First-principles data

## gas-phase dissociation InEt2⁺ → InEt⁺ + C2H5
ωB97M-V//ωB97X-D3(BJ) results
remark: not checked against measurements
reaction energy for dissociation at 0 K: 2.20 eV